Calculated properties

Formula & Space group & Functional & Remark & Net magnetic moment [μB/atom] \\
\hline
Sr2B & C2/m & DFT (r2SCAN) & - & 0.03 \\
BaV3Rh5 & P21/m & DFT (r2SCAN) & the magnetic order is undecided & 0.19 \\
Mg5Si2O8F2 & P21/c & DFT (r2SCAN) & - & 0.00 \\
Zn$_{2}$MnHf & P6$_{3}$/mmc & DFT (r2SCAN) & - & 0.00 \\
NbKSe$_{2}$ & P6$_{3}$/mmc & r2SCAN+rVV10 & - & 0.00 \\
W6Mn23 & P1 & DFT (r2SCAN) & the magnetic order is undecided & 0.29 \\
Al$_{4}$ZnFeMn$_{9}$B$_{10}$ & Amm2 & DFT (PBEsol) & - & 0.00 \\
VFe$_{5}$Ca$_{4}$O$_{14}$ & Pma2 & DFT (r2SCAN) & - & 0.00 \\
Zr$_{2}$S$_{5}$ & C2/m & r2SCAN+rVV10 & - & 0.00 \\
AgAsSe & Pnma & r2SCAN+rVV10 & - & 0.00 \\
Cu4PtO5 & Cccm & r2SCAN+U+rVV10 & - & 0.00 \\
Pt3GeSe5 & Pnma & r2SCAN+rVV10 & - & 0.00 \\
Cu$_{2}$OF$_{2}$ & Fddd & r2SCAN+rVV10 & - & 0.00 \\
SnGeAs$_{2}$ & I$\bar{4}$2d & DFT (r2SCAN) & - & 0.00 \\
TaHfCuTe$_{5}$ & R3m & r2SCAN+rVV10 & the magnetic order is undecided & 0.00 \\
Ta$_{3}$N$_{4}$ & P4/mmm & DFT (r2SCAN) & - & 0.00 \\